Computed values

rhombohedral KTmS2 (R-3m, No. 166); a learned potential, on slabs that it relaxed and DFT didn't; ⟨γ⟩_Wulff (MLIP-relaxed slabs, not DFT-relaxed) 0.54 J/m2; area fraction of the dominant facet family in the Wulff shape (MLIP-relaxed slabs, no DFT relaxation) 85 %; equilibrium morphology flatness from MLFF-optimised slabs without DFT re-optimisation 1; elongation of the Wulff polyhedron based on surface slabs relaxed by a machine-learned force field instead of DFT 1; Wulff shape sphericity (MLIP-relaxed slabs, no DFT relaxation) 0.84
rhombohedral Gd3O4I (R-3m, No. 166); a learned potential, on slabs that it relaxed and DFT didn't; ⟨γ⟩_Wulff (MLIP-relaxed slabs, not DFT-relaxed) 0.65 J/m2; area fraction of the dominant facet family in the Wulff shape (MLIP-relaxed slabs, no DFT relaxation) 58 %; equilibrium morphology flatness from MLFF-optimised slabs without DFT re-optimisation 1.6; elongation of the Wulff polyhedron based on surface slabs relaxed by a machine-learned force field instead of DFT 1; Wulff shape sphericity (MLIP-relaxed slabs, no DFT relaxation) 0.82
delafossite-type NdCuO2; a learned potential, on slabs that it relaxed and DFT didn't; ⟨γ⟩_Wulff (MLIP-relaxed slabs, not DFT-relaxed) 0.82 J/m2; area fraction of the dominant facet family in the Wulff shape (MLIP-relaxed slabs, no DFT relaxation) 84 %; equilibrium morphology flatness from MLFF-optimised slabs without DFT re-optimisation 1; elongation of the Wulff polyhedron based on surface slabs relaxed by a machine-learned force field instead of DFT 1.51; Wulff shape sphericity (MLIP-relaxed slabs, no DFT relaxation) 0.84
hexagonal CaZnOSe (P63mc, No. 186), face: (1 0 4); a learned potential, on slabs that it relaxed and DFT didn't; ⟨γ⟩_Wulff (MLIP-relaxed slabs, not DFT-relaxed) 0.80 J/m2; area fraction of the dominant facet family in the Wulff shape (MLIP-relaxed slabs, no DFT relaxation) 65 %; equilibrium morphology flatness from MLFF-optimised slabs without DFT re-optimisation 1; elongation of the Wulff polyhedron based on surface slabs relaxed by a machine-learned force field instead of DFT 2.18; Wulff shape sphericity (MLIP-relaxed slabs, no DFT relaxation) 0.87; {104} contribution to the surface area of the equilibrium crystal shape (ECS), from slabs optimized with an ML potential rather than DFT 4 %
monoclinic Gd2O2(OH)Cl (Pm, No. 6); a learned potential, on slabs that it relaxed and DFT didn't; ⟨γ⟩_Wulff (MLIP-relaxed slabs, not DFT-relaxed) 0.71 J/m2; area fraction of the dominant facet family in the Wulff shape (MLIP-relaxed slabs, no DFT relaxation) 36 %; equilibrium morphology flatness from MLFF-optimised slabs without DFT re-optimisation 1.79; elongation of the Wulff polyhedron based on surface slabs relaxed by a machine-learned force field instead of DFT 1.1; Wulff shape sphericity (MLIP-relaxed slabs, no DFT relaxation) 0.83
NdB3O6 (C2/c); a learned potential, on slabs that it relaxed and DFT didn't; ⟨γ⟩_Wulff (MLIP-relaxed slabs, not DFT-relaxed) 0.84 J/m2; area fraction of the dominant facet family in the Wulff shape (MLIP-relaxed slabs, no DFT relaxation) 31 %; equilibrium morphology flatness from MLFF-optimised slabs without DFT re-optimisation 1.25; elongation of the Wulff polyhedron based on surface slabs relaxed by a machine-learned force field instead of DFT 1.45; Wulff shape sphericity (MLIP-relaxed slabs, no DFT relaxation) 0.86
tetragonal LaSbTe (I4/mmm, No. 139), face: (0 0 1); a learned potential, on slabs that it relaxed and DFT didn't; ⟨γ⟩_Wulff (MLIP-relaxed slabs, not DFT-relaxed) 0.66 J/m2; area fraction of the dominant facet family in the Wulff shape (MLIP-relaxed slabs, no DFT relaxation) 56 %; equilibrium morphology flatness from MLFF-optimised slabs without DFT re-optimisation 1.4; elongation of the Wulff polyhedron based on surface slabs relaxed by a machine-learned force field instead of DFT 1; Wulff shape sphericity (MLIP-relaxed slabs, no DFT relaxation) 0.87; {001} contribution to the surface area of the equilibrium crystal shape (ECS), from slabs optimized with an ML potential rather than DFT 33 %
monoclinic Tb2Mo4Al3C3 (C2/m, No. 12); a learned potential, on slabs that it relaxed and DFT didn't; ⟨γ⟩_Wulff (MLIP-relaxed slabs, not DFT-relaxed) 2.28 J/m2; area fraction of the dominant facet family in the Wulff shape (MLIP-relaxed slabs, no DFT relaxation) 31 %; equilibrium morphology flatness from MLFF-optimised slabs without DFT re-optimisation 1.06; elongation of the Wulff polyhedron based on surface slabs relaxed by a machine-learned force field instead of DFT 1.01; Wulff shape sphericity (MLIP-relaxed slabs, no DFT relaxation) 0.94
hexagonal Y2Ni2Br (P63/mmc, No. 194); a learned potential, on slabs that it relaxed and DFT didn't; ⟨γ⟩_Wulff (MLIP-relaxed slabs, not DFT-relaxed) 0.77 J/m2; area fraction of the dominant facet family in the Wulff shape (MLIP-relaxed slabs, no DFT relaxation) 53 %; equilibrium morphology flatness from MLFF-optimised slabs without DFT re-optimisation 2.55; elongation of the Wulff polyhedron based on surface slabs relaxed by a machine-learned force field instead of DFT 1; Wulff shape sphericity (MLIP-relaxed slabs, no DFT relaxation) 0.81